Computed values

crystal	space group	case	functional	remark	result
thallium barium sulfide Tl2BaS2	R-3m, no. 166	-	r2SCAN meta-GGA	-	net magnetic moment μ 0.0 μB per atom
TiSb2O6	R3, no. 146	-	r²SCAN+rVV10	-	net magnetic moment μ 0.0 μB per atom
CsHg(CO3)F	P-6	-	r2SCAN meta-GGA	-	ε_∞ (r2SCAN) 3.04
cesium palladium fluoride Cs3PdF5	Pnma, no. 62	-	r²SCAN+rVV10	-	net magnetic moment μ 0.0 μB per atom
Pd2PtTl3	Cccm	-	r2SCAN meta-GGA	-	r2SCAN plasma frequency 4.40 eV; r2SCAN resistivity of a square wire of width 8 nm at room temperature 21.3 μΩ cm; phonon-limited resistivity at 77 K from the Ziman formula (r2SCAN) 5.42 μΩ cm; temperature coefficient of the phonon-limited resistivity at room temperature in r2SCAN 0.34 % per K; Drude momentum relaxation time at room temperature calculated with r²SCAN 10.3 fs; ratio of the largest to the smallest principal resistivity 4.92
intermetallic Ca2CdIn	Fm-3m, no. 225	-	DFT (PBEsol)	-	net magnetic moment μ 0.0 μB per atom
calcium lead chloride CaPb2Cl6	I4/mmm, no. 139	-	r²SCAN+rVV10	without LO-TO splitting	highest-frequency Γ mode without LO–TO splitting 229 1/cm
Ni5Te4	Pmm2	wavelength: 633, thickness: 10	r2SCAN meta-GGA	-	volume-normalized absorption cross-section of a small spherical particle in water, averaged over λ = 400–700 nm 26.4 μm² per μm³; volume-normalized absorption cross-section of a small spherical particle in water, averaged over λ = 700–1350 nm 6.4 μm² per μm³; mean interband contribution to Im ε between 800 and 2500 nm 36.1
magnesium hafnium nitride MgHfN2	R-3m, no. 166	-	time-dependent LDA	-	TDDFT principal electron energy-loss peak position 21.1 eV
PdBr2F	Immm, no. 71	-	r²SCAN+rVV10	-	E_form -0.7 eV atom⁻¹
Ge2TaSe4	P3m1	-	r2SCAN meta-GGA	-	volume per atom 26 Å³ per atom
SiICl	C2/m, no. 12	-	r2SCAN meta-GGA	-	mass per unit volume 2.99 g/cm³; energy above the lowest-energy combination of other phases 66 meV per atom; cohesion energy 3.13 eV atom⁻¹